Simulation summary

| Compound | Space group | System | Method | Remark | Result |
|---|---|---|---|---|---|
| CdMgSSe | R3m | -0.75% biaxial strain in the (0001) plane | HSE06 | - | theoretical Eg^dir 2.163 eV |
| HgZn₃TeSe₃ | Pm | - | r2SCAN | doubtful | hole effective mass (harmonic mean over directions) 0.214 m_e |